Computed values

HSE12 predicts that cobalt(II) selenide in R3m has a density of states within about 0.4 eV of the Fermi level of 0.378 states/eV per atom. r2SCAN+D3(BJ) gives the Sb(Se) defect (site 1 of 6) in WTaSSe₃ in Cm (1 in every 12 substituted) a density of states within about 0.4 eV of the Fermi level of 0.292 states/eV per atom. v2-sregTM gives the V(Zn)[0] defect in ZnAg₂AsS₄ in I4̄ (32-atom host supercell) a density of states within about 0.4 eV of the Fermi level of 0.286 states/eV per atom. r2SCAN predicts that Cu₂LaSrSb₂ in P3̄m1 has a density of states within about 0.4 eV of the Fermi level of 0.351 states/eV per atom. PBEsol predicts that the Zr(Au) defect in CuAu in Pm3̄m (1 in every 16 substituted) has a density of states within about 0.4 eV of the Fermi level of 0.302 states/eV per atom. HISS gives the Ni(Cu) defect in CuAuSrSi₂ in I4̄m2 (1 in every 5 substituted) a density of states within about 0.4 eV of the Fermi level of 0.281 states/eV per atom. HISS predicts that RhCaGe₃ in I4mm has a density of states within about 0.4 eV of the Fermi level of 0.296 states/eV per atom. r2SCAN gives NiCo₁₀Fe in Pmm2 a density of states within about 0.4 eV of the Fermi level of 0.778 states/eV per atom, a spin polarisation near the Fermi level of -69.64 % and a largest spin moment on one atom of 2.768 μB.